DFT results

ωB97M-V/C-PCM//B3LYP-D4 predicts that the Si–Si bond-breaking reaction of HF2⁻ with SiF3-SiF3, a cluster model for silicon, in water (3 further explicit waters, etchant at 1 mol/L, associative path) (remark: this method missed its lab check; no saddle was found, so a constrained structure stands in for it) has a relative Gibbs energy of TS1 (Si-F formation, 25 °C, separated reactants taken as zero) of -21.8 kJ/mol.

ωB97M-V/SMD//B3LYP-D4 predicts that aqueous HF2⁻ attack on the Sn-O bond joining Sn(CH3)(OH)2 and OSn(OH)2CH3 in a tin-oxo resist cluster model (3 further explicit waters, etchant at 1 mol/L, a path on which the metal first binds the new group) (remark: this method missed its lab check; in ωB97M-V/SMD it lies below a neighboring minimum, so is no barrier from that side; includes the metal's uptake of water; the metal may hold too few waters; forms with a further bridge, which can be much lower, were left out) has a ΔG at 25 °C from the separated reactants to the first transition state (Sn–F bond formation with hydrogen transfer) of -4.4 kJ/mol.